interstitial O near the interface of Al2O3 on cation-terminated In0.5Ga0.5As(001) (3.0 Å into the In0.5Ga0.5As from interface 2, the lower cation-terminated (001) face of In0.5Ga0.5As against Al2O3, bonded to 1 As + 1 Ga at charge 0, bonded to 2 Al + 1 Ga at charge -2) was studied in r2SCAN meta-GGA (remark: one site in one model; one charge is only metastable; its depth differs with its charge; the same calculation in HSE06 missed its lab check), where its thermodynamic charge transition level ε(0/-2) referenced to the In0.5Ga0.5As valence band maximum equals 0.60 eV.